B3LYP-D4/C-PCM with 12 explicit outer waters run on water-solvated [Cd(C2H6O7P2)(H2O)4] complex, octahedral, singlet, ligand bound by 2 phosphoryl O, protonated at alcohol O and phosphoryl O ×2; ligand, in any protonation state: 1-hydroxyethane-1,1-diphosphonate finished: Cd–O(ligand phosphoryl) bond distance (mean) = 2.313 Å, ⟨r(Cd–OH2)⟩ = 2.347 Å, number of H-bonds donated by the solute to the outer waters = 8, number of HOH···solute hydrogen bonds from the outer waters = 8